Calculated properties

crystal & symmetry & method & result \\
\hline
Ba5Ga2Al3Ge & P-6m2 & r2SCAN & shear modulus 22.0 GPa; Young's modulus 54.5 GPa; Poisson ratio 0.24; density 4.85 g/cm³; hydrostatic bulk modulus 34.7 GPa; universal anisotropy index 0.01 \\
Hf4Ti2In3N3 & C2/c & r2SCAN & resistivity times mean free path along worst axis 21.5 ×10⁻¹⁶ Ω m² \\